Simulation summary

tungstenite (WS2) [P63/mmc], H at an interstitial site, total magnetic moment 0 μB for q = +1 and 1 μB for q = 0, metastable configuration at q = +1 by HISS => ΔQ (+1/0) 2.53 amu^½ Å, maximum atomic displacement between charge states +1 and 0 1.14 Å
zinc-blende GaAs [F-43m], interstitial As, net spin 0 μB at charge +1 and 1 μB at charge 0, in a metastable form at charge +1 by HISS => ΔQ (+1/0) 5.09 amu^½ Å, maximum atomic displacement between charge states +1 and 0 0.30 Å
monoclinic Ga2O3, C-H pair (C_{O}–H_{i}), at the O site with 3 Ga neighbors (average distance 1.91 Å), spin moment 1 μB in the 0 charge state and 0 μB in the -1 charge state by HSE06 (remark: one charge is never the lowest (negative U)) => ΔQ (0/-1) 2.25 amu^½ Å, maximum atomic displacement between charge states 0 and -1 0.14 Å
rutile (TiO2), Ir substituting for Ti, M_tot = 2 μ_B at q = +3, M_tot = 3 μ_B at q = +2 by HISS (remark: the spin is unsure; depends on the cell's size) => ΔQ (+3/+2) 2.36 amu^½ Å, maximum atomic displacement between charge states +3 and +2 0.15 Å
alpha-quartz SiO2, Sn-vacancy pair (Sn_{Si}–V_{Si}), M_tot = 0 μ_B at q = -2, M_tot = 1 μ_B at q = -3 by DD-r2SCAN (remark: the same atoms are lower as another defect; it has rearranged away from the named sites; one charge is never the lowest (negative U); an unsure charge correction) => ΔQ (-2/-3) 10.81 amu^½ Å, maximum atomic displacement between charge states -2 and -3 1.24 Å
α-Al2O3 [R-3c], La on Al's site, net spin 2 μB at charge +2 and 1 μB at charge +1 by HISS => ΔQ (+2/+1) 2.20 amu^½ Å, maximum atomic displacement between charge states +2 and +1 0.21 Å
monoclinic ZrO2, Bi substituting for Zr, M_tot = 1 μ_B at q = 0, M_tot = 0 μ_B at q = -1 by HSE06 (remark: one charge is never the lowest (negative U)) => ΔQ (0/-1) 1.35 amu^½ Å, maximum atomic displacement between charge states 0 and -1 0.13 Å
Ge on Hf's site near the interface of amorphous HfO2 on amorphous InGaZn4O7, 1.1 Å into the amorphous HfO2 from interface 1, at a site bonded to 5 O by HSE06 (remark: one site in one model; includes a wider rearrangement of the stack; involves a charge at which the stack's own anions bond to each other; this method missed its lab check; includes rebonding) => ΔQ (+2/0) 15.5 amu^½ Å
an O vacancy near the interface of amorphous HfO2 on monolayer WS2, 6.1 Å into the amorphous HfO2 from interface 2, at a site bonded to 3 Hf by HSE06+D3(BJ) (remark: one site in one model; one charge is only metastable; a nearby site is lower; a lower state of another sort isn't counted; not converged with the cell's size; a lower structure may be missing; this method missed its lab check; includes rebonding) => ΔQ (+2/0) 20.7 amu^½ Å
zinc-blende CdTe [F-43m], Ge on Cd's site, net spin 0 μB at charge +2 and 1 μB at charge +1 by HISS => ΔQ (+2/+1) 4.17 amu^½ Å, maximum atomic displacement between charge states +2 and +1 0.15 Å
Ga1 Sb1, O substituting for Sb, M_tot = 0 μ_B at q = +1, M_tot = 1 μ_B at q = 0 by HSE06 (remark: one charge is never the lowest (negative U)) => ΔQ (+1/0) 5.67 amu^½ Å, maximum atomic displacement between charge states +1 and 0 0.61 Å
ZrSiO4 [I41/amd], vacancy of O, net spin 1 μB at charge -1 and 0 μB at charge -2, in a metastable form at charge -1 by HSE06 (remark: the spin is unsure) => ΔQ (-1/-2) 2.66 amu^½ Å, maximum atomic displacement between charge states -1 and -2 0.25 Å
interstitial oxygen near the interface between HfO2 and Ge(001), 1.1 Å into the Ge from interface 1, the upper (001) face of Ge against HfO2, bonded to 2 Ge at charge +2, bonded to 1 Ge + 1 Hf at charge -2 by HSE06 (remark: one site in one model; includes a wider rearrangement of the stack; not converged with the cell's size; this method missed its lab check; includes rebonding) => ΔQ (+2/0) 12.7 amu^½ Å
Si, B-N pair (B_{Si}–N_{Si}), M_tot = 0 μ_B at q = 0, M_tot = 1 μ_B at q = -1 by HISS => ΔQ (0/-1) 0.78 amu^½ Å, maximum atomic displacement between charge states 0 and -1 0.08 Å
nitrogen vacancy (V_N) in the vicinity of the Si3N4/GaN(1-100) interface, in the GaN, 0.5 Å away from interface 2, site bonded to 3 gallium and 1 silicon atoms by HSE06 (remark: one site in one model; includes a wider rearrangement of the stack; involves a charge at which the stack's own anions bond to each other; not converged with the cell's size; this method missed its lab check; includes rebonding) => ΔQ (+3/+1) 11.2 amu^½ Å
C [Fd-3m], substitutional Rh dopant, M_tot = 1 μ_B at q = 0, M_tot = 0 μ_B at q = -1 by DD-r2SCAN (remark: the spin is unsure) => ΔQ (0/-1) 2.21 amu^½ Å, maximum atomic displacement between charge states 0 and -1 0.19 Å
Al1 N1, Cl substituting for N, M_tot = 0 μ_B at q = 0, M_tot = 1 μ_B at q = -1 by DD-r2SCAN => ΔQ (0/-1) 1.45 amu^½ Å, maximum atomic displacement between charge states 0 and -1 0.15 Å
hexagonal La2O3 [P-3m1], N on O's site, net spin 1 μB at charge +6 and 0 μB at charge +5, in a metastable form at charge +5 by r2SCAN (remark: it has rearranged away from the named sites; one charge is never the lowest (negative U); an unsure charge correction; one charge would lose its carrier to a band) => ΔQ (+6/+5) 8.15 amu^½ Å, maximum atomic displacement between charge states +6 and +5 0.82 Å
V_O near the interfaces of SiO2 on polar-terminated Al0.25Ga0.75N, interface 2, Al0.25Ga0.75N (000-1) (N face)/amorphous SiO2, d = 5.8 Å into the SiO2, site bonded to 2 Si atoms by HSE06 (remark: one site in one model; a nearby site is lower; a lower state of another sort isn't counted; not converged with the cell's size; this method missed its lab check; includes rebonding) => ΔQ (+2/0) 13.7 amu^½ Å
3C-SiC [F-43m], Si on C's site, net spin 1 μB at charge +1 and 0 μB at charge 0 by HSE06 => ΔQ (+1/0) 0.71 amu^½ Å, maximum atomic displacement between charge states +1 and 0 0.05 Å
cubic ZnS, Pb substituting for Zn, M_tot = 1 μ_B at q = +1, M_tot = 0 μ_B at q = 0 by DD-r2SCAN => ΔQ (+1/0) 1.81 amu^½ Å, maximum atomic displacement between charge states +1 and 0 0.12 Å
baddeleyite-type HfO2, Ni at an interstitial site, M_tot = 1 μ_B at q = +3, M_tot = 0 μ_B at q = +2 by HISS => ΔQ (+3/+2) 2.21 amu^½ Å, maximum atomic displacement between charge states +3 and +2 0.15 Å
H_i near the amorphous-SiO2/β-Ga2O3(010) heterointerface, 0.0 Å into the β-Ga2O3 from interface 2, bonded to 1 O at charge +1, bonded to 1 Ga at charge -1 by HSE06 (remark: one site in one model; one charge is only metastable; this method missed its lab check; includes rebonding) => ΔQ (+1/-1) 7.9 amu^½ Å
O interstitial (O_i) near the interface, o-Hf0.5Zr0.5O2(100) on a-SiO2, 5.6 Å into the orthorhombic Hf0.5Zr0.5O2 from interface 2, bonded to 2 Hf + 1 O at charge 0, bonded to 2 Hf + 1 Zr at charge -2 by HSE06 (remark: one site in one model; this method missed its lab check; includes rebonding) => ΔQ (0/-2) 7.4 amu^½ Å